Simulation summary

1. Si0.5Ge0.5(100) with mixed Si-OH/Ge-H dimer termination, on alternate sides of the row, etch step (*Ge)(*GeH)(*Si)Si(OH) + HF(g) + HF(g) → (*Ge)(*GeH)(*Si)SiF + HF(g) + H2O(g) (HF replacing OH, with a second HF as the proton's relay), bonded neighbors of one Si in the initial state: O (1.66 Å), Si (2.37 Å), Ge (2.39 Å), Ge (2.46 Å), lateral cell area 1.22 nm²: transition-state theory on rev-vdW-DF2//r2SCAN+rVV10 (remark: r2SCAN+rVV10 missed its lab check on barriers; one random arrangement of the alloy) base-10 logarithm of the forward rate constant in s⁻¹ at 25 °C, with the adsorbed state as the initial state 1.0, base-10 logarithm of the forward rate constant in s⁻¹ at 250 °C, with the adsorbed state as the initial state 5.5, base-10 logarithm of the forward rate constant in s⁻¹ at 600 °C, with the adsorbed state as the initial state 7.9
2. the reactant complex of the gas-phase abstraction Al(CH3CH(CH3)O)(CH3)2 + NH2 → Al(CH3C(CH3)O)(CH3)2 + NH3, doublet: ωB97M-V//ωB97X-D3(BJ) (remark: not checked against measurements) relative enthalpy at 298 K (vs. separated reactants) -119.5 kJ/mol